Interstitial Al (Alᵢ) in InP (charge state +2, 1 unpaired electron) was studied in r²SCAN, where its Al-P bond length (4 nearest P atoms) equals 2.45 Å, its longitudinal force constant ΦL(Al–P) for the 4 P atoms nearest to Al equals 2.9 eV/Å², its Al-In bond length (6 nearest In atoms) equals 3.16 Å and its longitudinal force constant ΦL(Al–In) for the 6 In atoms nearest to Al equals 2.0 eV/Å².